DFT results

We ran r²SCAN+U and HSE06 on Bi2MnO6Pd (space group R3) and found that its elastic modulus c15 is 5.1 GPa. When holes in NaZn(CO3)(OH) (space group Pc) is calculated with r²SCAN + SOC, the S at carrier concentration 1e+18 cm⁻³ and T = 600 K is 792 μV K⁻¹, the S at carrier concentration 1e+19 cm⁻³ and T = 600 K is 594 μV K⁻¹, the S at carrier concentration 1e+20 cm⁻³ and T = 600 K is 396 μV K⁻¹ and the S at carrier concentration 1e+21 cm⁻³ and T = 600 K is 205 μV K⁻¹. We ran r²SCAN+rVV10 on tetradymite-type Bi2Te2Se (space group R-3m) (at 600 K) and found that its lattice thermal conductivity κ_L is 0.96 W/mK, its κ_L (isotopically pure) is 0.96 W/mK, its lattice thermal conductivity including grain-boundary scattering (100 nm grains) is 0.75 W/mK, its lattice thermal diffusivity (D_lat) is 0.77 mm²/s, its volumetric specific heat at constant volume is 1.25 MJ/(m³ K) and its specific-heat-weighted anharmonic phonon linewidth in percent of frequency is 7.2. We ran HSE06 + SOC on conduction electrons in S3Ti (space group P21/m) and found that its S at carrier concentration 1e+18 cm⁻³ and T = 900 K is -599 μV K⁻¹, its S at carrier concentration 1e+19 cm⁻³ and T = 900 K is -457 μV K⁻¹, its S at carrier concentration 1e+20 cm⁻³ and T = 900 K is -264 μV K⁻¹ and its S at carrier concentration 1e+21 cm⁻³ and T = 900 K is -106 μV K⁻¹. When KNbS2 (space group P63/mmc) is calculated with r²SCAN + SOC (remark: The undoped crystal's own electrons and holes change the coefficient by 10 μV/K or more up to 10¹⁸ per cm³ at 900 K, and the second set's often at heavier doping and lower temperature too. Those values hang on the gap, and on giving electrons and holes the same relaxation time. r2SCAN usually makes a gap too narrow. HSE06 gives these bands a gap of 1.29 eV), the undoped conductivity σ divided by scattering time τ at 600 K is 0.00076 ×10¹⁸ per Ω m s and the undoped conductivity σ divided by scattering time τ at 900 K is 0.030 ×10¹⁸ per Ω m s. When MgPdF6 (space group R-3) is calculated with r2SCAN meta-GGA, the maximum phonon wavenumber is 676 cm-1, the maximum longitudinal phonon frequency at the Gamma point is 676 cm-1, the mean vibrational frequency is 325 cm-1, the Debye temperature from the first moment of the phonon density of states is 624 K, the widest phononic band gap is 144 cm-1 and the zero-point energy is 60.4 meV atom⁻¹. We ran r²SCAN+U on FePdSbO6 (space group P-31c) and found that its ΔH_f is -1.3 eV atom⁻¹. We ran r²SCAN + SOC on electrons in Ca2P2O7 (space group P21/c) and found that its S at carrier concentration 1e+18 cm⁻³ and T = 900 K is -552 μV K⁻¹, its S at carrier concentration 1e+19 cm⁻³ and T = 900 K is -354 μV K⁻¹ and its S at carrier concentration 1e+20 cm⁻³ and T = 900 K is -168 μV K⁻¹. We ran r²SCAN and r²SCAN+rVV10 on Br2Ga (space group Pnna) and found that its static relative permittivity is 17. When CaCuLaSi3 (space group Fmmm) is calculated with r2SCAN meta-GGA, the a-axis resistivity at 300 K is 44 μΩ-cm, the 300 K resistivity in the b direction is 92 μΩ-cm and the resistivity parallel to c at 300 K is 32 μΩ-cm. When electrons in Ca3PbH2 (space group Cmcm) is calculated with HSE06 + SOC, the S at carrier concentration 1e+18 cm⁻³ and T = 600 K is -162 μV K⁻¹, the S at carrier concentration 1e+19 cm⁻³ and T = 600 K is -242 μV K⁻¹ and the S at carrier concentration 1e+20 cm⁻³ and T = 600 K is -97 μV K⁻¹. We ran r²SCAN and HSE06 on AgInCr4Se8 (space group F-43m) and found that its elastic modulus c11 is 97.4 GPa, its elastic modulus c12 is 59.8 GPa and its elastic modulus c44 is 35.9 GPa. We ran HSE06 + SOC on beta-SeSn (space group Cmcm) and found that its intrinsic Seebeck coefficient at 300 K with DOS scattering is 477 μV K⁻¹, its intrinsic Seebeck coefficient at 600 K with DOS scattering is 159 μV K⁻¹ and its intrinsic Seebeck coefficient at 900 K with DOS scattering is 31 μV K⁻¹. We ran r²SCAN+rVV10 on SbSe2 (space group C2/m) and found that its Sb-projected mean phonon frequency is 101 cm-1 and its Se-projected mean phonon frequency is 132 cm-1. When HfS3Sn (space group Pnma) (T/K = 300) is calculated with r²SCAN+rVV10, the lattice thermal conductivity along the a axis within a single 100 nm grain is 0.62 W/mK, the lattice contribution to the thermal conductivity along b within one grain of size 100 nm is 3.5 W/mK and the κ_L along c in a single 100 nm grain is 0.50 W/mK. When Sc2S3 (space group P-3m1) (at 600 K) is calculated with r²SCAN+rVV10, the 50% quantile of the κ_L-weighted phonon frequency distribution for a 100 nm grain size is 81 cm-1 and the 90% quantile of the κ_L-weighted phonon frequency distribution for a 100 nm grain size is 185 cm-1.